Simulation summary

Calculations on CsKC2 [Pnma] with r2SCAN meta-GGA yield a m_e* along b of 1.1 m0, a m_e* along a of 1.1 m0 and an electron mass parallel to the c-axis of 2.6 m0.
With r2SCAN+rVV10, we obtain for RbErS2 [R-3m, rhombohedral] a m_e* in the ab plane of 0.47 m0 and an electron mass parallel to the c-axis of 0.65 m0.
Calculations on In4(P2S6)3 [P2_1/c, monoclinic] with r2SCAN+rVV10 yield a m_e* along b of 0.30 m0, an electron mass 5° off the c-axis of 0.36 m0 and an electron eff. mass (5° off the (100) normal) of 0.89 m0.
With r2SCAN+rVV10, we obtain for CsAgCaBr4 [P2_1/m, monoclinic] an effective electron mass at 14° to the ab-plane normal of 0.37 m0, a m_e* along b of 0.39 m0 and an electron effective mass at 14° from the a axis of 0.43 m0.